| Compound | Case | Functional | Remark | Result |
|---|---|---|---|---|
| wurtzite Al0.67Sc0.33N with Ga on 16.7% of the cation sites | (0001) film at -2% biaxial strain, one quasi-random Al24Sc16Ga8N48 cell, uniform polarization reversal through the layered hexagonal structure | r2SCAN+rVV10 | - | ferroelectric polarization Ps along c, half of the total reversal 2P_s 124.7 μC/cm²; average anion displacement during polarization switching, measured against the cations 1.216 Å; path-averaged dynamical charge of the anion -2.94 e |
| the gas-phase reaction SnCl2(NMe3) → SnCl2 + NMe3 | - | a collision-limit estimate on ωB97M(2)//PBE0-D3(BJ) | not checked against measurements | upper-bound log10 k(p→∞) at 200 °C, with k in s⁻¹ 5.8; upper-bound log10 k(p→∞) at 300 °C, with k in s⁻¹ 7.9; upper-bound log10 k(p→∞) at 400 °C, with k in s⁻¹ 9.5 |
| clean GaN(10-10) surface after uptake of 2.0 F atoms/nm² | reaction HF(g) → F(surface) + 1/2 H2(g), 0.99 nm² cell | r2SCAN+rVV10 | not checked against measurements | coverage-averaged reaction energy, 0 → this coverage -0.27 eV |
| gaseous ZrCp(NMe2)3 | name: (cyclopentadienyl)tris(dimethylamido)zirconium | PBE0-D3(BJ)//ωB97X-D3(BJ) | not checked against measurements | ionization energy without geometry relaxation 6.77 eV; adiabatic ionization potential 6.48 eV |
| pristine TiN(100) | MoF6 adsorbed on a full inhibitor layer of aniline (bound by aniline → C6H6N* + ½ H2; 4.5 per nm²), less one molecule per cell,, 1.78 nm² cell, gas at 10 Pa | transition-state theory on rev-vdW-DF2//r2SCAN+rVV10 | not checked against measurements; it binds more strongly between the inhibitors; the adsorbed precursor is ionized, so this holds only at about one per cell; with estimated vibrations | lg θeq for molecular adsorption at 400 °C, with no reactions considered -4.1 |
| amorphous phase of In-Ga-Zn-O with 1:3:2 cation stoichiometry | Ga atom (neighbours O at 1.85, 1.88, 1.90, 2.00 and 2.25 Å; nearest metal Zn at 2.88 Å; 3.88 Å from the defect) at an O vacancy (charge +1; the missing O was bonded to 3 Ga; nearest metals Ga at 1.7 Å, Ga at 1.9 Å, Ga at 2.2 Å, Ga at 3.4 Å and Ga at 3.5 Å) | HSE06 on r2SCAN geometries | a learned potential made the glass; this form is never the stable one in HSE06 | s-orbital spin population in the atom's PAW sphere 0.001 electrons; p spin population ρp inside the atom's PAW sphere 0.001 electrons; d-orbital spin population in the atom's PAW sphere 0.000 electrons |
| gas-phase ion-pair formation e⁻ + SiH(OMe) → Si(OMe)⁺ + H⁻ + e⁻ | - | PBE0-D3(BJ)//ωB97X-D3(BJ) | not checked against measurements | Eth (thermochemical, 0 K) 8.78 eV |
| amorphous hydrogenated silicon nitride (SiN:H) with 20 atomic percent hydrogen (simulation cell Si44N62H26) | one NH3 molecule, at one cell's bottleneck, in a ring of 6 Si and 6 N atoms, centred 0.63 Å from the nearest atom of the undisturbed glass, closest contact H to N 1.76 Å | r2SCAN+rVV10 | the glass is a bond-switching model; for the intact gas, which may also react with the glass | hopping distance for the barrier crossing 2.3 Å; net displacement of the most displaced host atom in the barrier-crossing event 1.2 Å; ΔE‡ for that one hop from the shallower to the deeper site (coarser settings) 0.05 eV; saddle-point energy of that single hop relative to its lower-energy endpoint (lower-precision settings) 1.36 eV |